DFT results

HSE06 predicts that Bi on La's site in hexagonal La2O3 [P-3m1] (charge +1, spin 1/2, about C3v symmetry, nucleus: La with 7 O at 2.38 to 2.75 Å, 5.32 Å from the atom with the most spin, mean of 3 alike) (remark: this charge is never the stable one; the isotropic part lacks core polarization) has a principal ¹³⁹La hyperfine coupling of smallest magnitude of 4.74 MHz, a principal ¹³⁹La hyperfine coupling of second-largest magnitude of 4.77 MHz and a principal ¹³⁹La hyperfine coupling of largest magnitude of 14.6 MHz.